Compound, Space group, System, Method, Remark, Result
Cs2AuAs, Cmcm, -0.75% biaxial strain in the (001) plane, HSE, -, calculated Eg 1.49 eV
Cd3Hg2Se5, R3m, -, HSE, -, volume 29.2 A^3/atom
Na2SnGeCl6, R3, on the lattice of Na2SnGeBr6, HISS, "doubtful: a control may not isolate what it is meant to, or may not be quite as described", calculated Eg 5.53 eV
ReNi2, Cmcm, -, HISS, -, density of states within about 0.2 eV of the Fermi energy 0.339 states/eV per atom